Simulation summary

KCuGeS₃ in P222₁ by HSE06 hybrid DFT -> theoretical band gap 2.20 eV
Cu3PSe2S2 in Pmn21 by DD-RSH-CAM with spin-orbit coupling -> theoretical band gap 1.92 eV
Sr2AlSi2O6N in P-421m by r2SCAN+rVV10 -> ρ 3.86 g/cm^3, formation energy ΔE_cp relative to the most competing phases -17 meV per atom, E_coh per atom 6.33 eV per atom
ZnMo₂O₇ in P2₁/c by r2SCAN meta-GGA -> formation energy -2.00 eV per atom
Ca3SiO5 in Cm by HSE06 hybrid DFT -> theoretical band gap 5.40 eV
NbSb₃O₈ in P-1 by r2SCAN meta-GGA -> volume 13.4 Å³ per atom
KTi4O3N2 in P-6m2 by r2SCAN+rVV10 -> elastic shear modulus 117 GPa, Young modulus 293 GPa
AsSBr in P21/c, (10-2) surface by r2SCAN+rVV10 -> ionization potential 6.55 eV
GdCuHg₇Zn₇Se₈S₈ in Cm by r2SCAN+rVV10 -> bulk modulus B_0 62 GPa
InAlSeS in Ima2 by r2SCAN meta-GGA -> volume 24.4 Å³ per atom
LiCuAl₂ in Fm-3m by r2SCAN meta-GGA -> magnetic moment 0.00 μB/atom
TaPd₂Pt in I4/mmm by DFT-LDA -> volume 14.8 Å³ per atom